r2SCAN gives an O atom (neighbours Ga at 1.81 Å (which has 4 O), Zn at 1.98 Å (4 O), Ga at 2.04 Å (5 O); 2.53 Å from the defect) at interstitial H (charge -1; as H on metal; nearest metals Zn at 1.7 Å, Zn at 1.7 Å, Zn at 2.4 Å, Zn at 3.1 Å and In at 3.1 Å) in non-crystalline In–Ga–Zn oxide with [In]:[Ga]:[Zn] = 1:3:2 (remark: such values missed their lab check; a learned potential made the glass; usually not the lowest form at this charge) a NQCC C_Q for ¹⁷O of 6.19 MHz and a η (EFG) of 0.20.
LAK on r2SCAN geometries predicts that an O atom (bonded to 1 In and 2 Ga; 3.45 Å from the defect) at interstitial H (charge +1; as a hydroxyl; nearest metals Zn at 2.6 Å, In at 2.6 Å, In at 2.7 Å, Ga at 3.4 Å and Ga at 3.4 Å) in a-InGaZnO4 model prepared by cooling at 270 K/ps (remark: such values missed their lab check; a learned potential made the glass) has a NQCC C_Q for ¹⁷O of 4.58 MHz.
ωB97M-V//r2SCAN+rVV10 gives the reaction O-H* + Ru(C6H6)(chd) → O-Ru(C6H6)(chd·H)* (Ru(C6H6)(chd) = (benzene)(1,3-cyclohexadiene)ruthenium) on amorphous SiO2 with 4.1 OH/nm² (1.45 nm² cell) (remark: not checked against measurements; one patch of a glass that a learned potential made; the slab has a lower form) an E(adsorbed products) − E(separated reactants) of -1.46 eV.
CCSD(T)//ωB97X-D3(BJ) gives the gas-phase dissociation SiHBrI2 → SiHI2 + Br (remark: not checked against measurements) a 0 K bond dissociation energy of 3.71 eV.
RPBE gives the Σ7 (111) twist grain boundary in fcc Au (remark: not checked against measurements) a work of separation, W_sep of 0.93 J/m².
DD-RSH-CAM gives the Ru interstitial (Ru_{i}) in 2H-tungsten diselenide (remark: a lower state may be missing; a charge may not be stable; this method missed its lab check) a most positive thermodynamically stable charge state of 2 e and a lowest stable defect charge state of -2 e.
ωB97M-V//r2SCAN+rVV10 gives the reaction Si-H* + SiHCl3 → Si-SiHCl2* + HCl on (110) face of silicon in which every outermost atom carries one hydrogen atom (1.25 nm² cell) (remark: r2SCAN+rVV10 missed its lab check on barriers) an activation barrier from the adsorbed state of 2.83 eV and a transition-state energy relative to the separated reactants of 2.48 eV.
scalar-relativistic Hartree-Fock gives an isolated pair of neutral He and As atoms (lowest electronic state found, head-on collision, by centre-of-mass energy) (remark: not checked against measurements) an internuclear separation at closest approach for E = 1000 eV of 0.2316 angstrom and an internuclear separation at closest approach for E = 3000 eV of 0.1319 angstrom.
RPBE//r2SCAN+rVV10 gives the reaction H* + H* → H2(g) (recombinative desorption) at two neighbouring atoms of a step's edge (Ge-H and Ge-H) on H-covered Si(001)-2×1 with unrebonded SB steps (4.73 nm² cell) (remark: not checked against measurements; a state with two lone dangling bonds may have a lower, spin-polarized form) a ΔE_rxn (adsorbed products, before desorption) of 1.54 eV.
RPBE//rev-vdW-DF2 gives CH3CH2I(ads) on CH2CHCH2-precovered Mo(110) with a CH2CHCH2 areal density of 2.7 × 10^14 cm⁻² (1.12 nm² cell) (remark: the same calculation in rev-vdW-DF2 missed its lab check on clean surfaces) an E_ads (negative if bound) of -0.14 eV and a shift in adsorption energy vs. the clean surface (positive if weaker) of 0.41 eV.
r2SCAN ΔSCF on r2SCAN+rVV10 geometries gives a Ga atom (in CH3Ga; bonded to C, and to 2 Ru of the surface) of reacted GaMe3 (split into CH3Ga (on Ru), CH3 (on Ru) and CH3 (on Al and Ru)) on RuAl(110) (clean surface) (coverage 1.00 per nm²) (remark: its lab check passed, but had no case like this; its calibration, in a metal, may not carry over; other products may be lower) a Ga 2p3/2 binding energy (referenced to the Fermi level, calibrated to one measured line) of 1116.14 eV.
rev-vdW-DF2 with HSE06 band edges predicts that a B substitutional on Al (B_{Al}) in YAl3N4 [No. 8] (an ordered alloy, on the 2a site with 4 N neighbours at a mean 1.92 Å, with the pure elements as reservoirs) (remark: not checked against measurements) has a defect formation energy at mid-gap of 1.82 eV and a q minimizing the formation energy E_f(q) at EF = Eg/2 above the VBM of 0.00 e.
HSE06 gives tetragonal (P42/nmc) ZrO2 with Ge on 3.12% of the cation sites (stress-free, one quasi-random Zr31GeO64 cell) (remark: the same calculation in r2SCAN+rVV10 missed its lab check) a mean static dielectric constant at fixed strain of 45.1, a smallest principal component of the clamped static dielectric tensor of 19.1, a middle eigenvalue of the static dielectric tensor at fixed strain of 58.2 and a maximum principal value of the clamped static dielectric tensor (constant strain) of 58.2.
ωB97M-V/SMD//B3LYP-D4 predicts that the silicon nitride wet-etch step in which aqueous H3O⁺ breaks the Si-N bond of the model cluster Si(NHSiH3)2(NH2)-NH2 by acid hydrolysis (3 further explicit waters, etchant at 1 mol/L, associative path) (remark: this method missed its lab check; the vibrations don't confirm a saddle; ωB97M-V's Si-N barriers are far below those from measured etch rates) has an overall free-energy barrier ΔG‡ (25 °C, largest climb from the reactants or any earlier minimum) of 21.2 kJ/mol and a log10 of the pseudo-first-order Eyring rate constant per bond in s⁻¹ at 25 °C and 1 mol/L etchant of 9.1.
rev-vdW-DF2 on r2SCAN+rVV10 geometries predicts that the reaction P=O + H2O → P(OH)-OH of one molecule with one P=O bond in P2O5-SiO2 glass with an atomic ratio Si:P of 8:1 (model composition Si32P4O74) (at the bond with the lowest transition state found) (remark: barely checked against measurements; the glass is a bond-switching model; probably about 0.2 eV too low, to judge by coupled cluster on molecules) has a transition-state energy above the molecule's lowest state beside the bond of 1.12 eV.
r2SCAN ΔSCF on r2SCAN+rVV10 geometries gives a Hf atom (in C3H9HfO3; bonded to 3 O, and to 4 N of the surface) of the adsorbed product of the step N-H* + Hf(OMe)4 → N-Hf(OMe)3* + MeOH on β-Si3N4(0001) slab terminated by 6.0 NH2 and 6.0 NH per square nanometer of surface (coverage 0.67 per nm²) (remark: not checked against measurements; the product may have lower forms; less sure for a transition metal in a compound) a core-level Hf 4f7/2 binding-energy shift (relative to Hf bonded to 4 O in gaseous Hf(OMe)4) of -2.00 eV, an initial-state part of the Hf 4f7/2 shift (relative to Hf bonded to 4 O in gaseous Hf(OMe)4) of -0.61 eV and a final-state (screening) part of the Hf 4f7/2 shift (relative to Hf bonded to 4 O in gaseous Hf(OMe)4) of -1.39 eV.
LAK + defect scattering theory gives a Zr substitutional on Si (Zr_{Si}) in molybdenum disilicide [No. 139] (remark: not checked against measurements; only the initial slope, as a whole at.% may add far less) a Δρ0,avg/c in the dilute limit of 18.2 μΩ cm per at.%.
r2SCAN+rVV10 gives the reaction Sn (second layer) + Si (top layer) → Sn (top layer) + Si (second layer) (direct exchange between the top two layers; the two bonded atoms swap places directly, with no adatom or vacancy to help) on clean Si(001)-(2×1) surface, εxx = εyy = −1.5% (2.29 nm² cell) (remark: not checked against measurements; a bare dimer is flat rather than buckled in some state) a net energy change on reaction, ΔE of -0.48 eV and a best-site reaction energy to the product, among the sites sampled of -0.77 eV.
r2SCAN with semicore states gives an O atom (bonded to 1 In and 3 Zn at 1.91 to 2.24 Å) in amorphous In-Zn-O with In:Zn = 1:3 (defect-free, quenched sample 4) (remark: such values missed their lab check; a learned potential made the glass; the sign means little, as η is near 1) a NQCC C_Q for ¹⁷O of -2.15 MHz.
HSE06 on r2SCAN+rVV10 geometries gives an isolated slab with 6 metal-atom layers built from bulk P42/nmc HfO2 in the (001) orientation (indexed on a 3.6 × 3.6 × 5.2 Å cell, with 1 × (O replaced by 2 Cl) on each face per 25 Å² cell) (remark: not checked against measurements; the film left that phase as it relaxed, and what it became depends on the search) a slab excess energy over the bulk crystal and isolated HCl and H2O at 0 K, divided by the combined area of both faces of 0.628 J/m², a total energy referenced to the monoclinic (P21/c) bulk crystal and isolated HCl and H2O at T = 0 K of 320.7 meV per cation, a formation energy of the Cl-substituted slab from the clean slab and HCl with loss of H2O, per O replaced by 2 Cl (negative if favourable) of -1.113 eV and an absolute vacuum-level difference between the two surfaces of 1.19 eV.
r2SCAN+rVV10 gives a (11-20) slab in vacuum with 10 cation layers cleaved from bulk wurtzite GaN (space group P6_3mc) (with 1 HF taken up on each face per 29 Å² cell) (remark: not checked against measurements) a surface formation energy (mean of both faces, relative to the crystal and free HF at 0 K) of 0.80 J/m², an excess energy over bulk wurtzite (space group P63mc) and isolated HF at 0 K of 141.9 meV per cation and an E_ads per HF on the clean slab (negative if exothermic) of -2.495 eV.
RPBE//r2SCAN+rVV10 predicts that the reaction O-H* + AlMe2(OiPr) → O-AlMe2* + iPrOH (AlMe2(OiPr) = isopropoxodimethylaluminium) on TiN(111) surface with a full O monolayer at bulk-continuation N sites, one in three O present as O-H (0.93 nm² cell) (remark: not checked against measurements) has an E(adsorbed products) − E(separated reactants) of -0.92 eV, a reaction energy between isolated reactants and isolated products of 0.11 eV, an overall energy change from isolated reactants to isolated products (with annealing of the surface) of -0.19 eV and a desorption energy of the gaseous by-product of 1.03 eV.
rev-vdW-DF2 predicts that the reaction Ni(iPr-amd)2* → Ni(CH3CH(CH2)NC(CH3)NCH(CH3)CH3)(iPr-amd)* + H* on Al/Ni-terminated NiAl(110) precovered with 21.9 Ni per nm² (1.64 nm² cell, iPr-amd: N,N'-diisopropylacetamidinate) (remark: this method missed its lab check on clean surfaces' barriers; the barrier may be far too high, as the path may not begin at the reactant's lowest pose; the clean surface was searched harder than the layer; it binds differently on the clean surface) has a transition-state destabilisation relative to the clean surface, both energies referenced to the gas (positive = less stable) of -1.71 eV.
r2SCAN-D4//ωB97X-D3(BJ) predicts that the F-loss channel forming C2F5⁻ in DEA to gaseous C2F6 (parent molecule: hexafluoroethane) (remark: not checked against measurements) has a 0 K thermochemical threshold energy of 3.57 eV.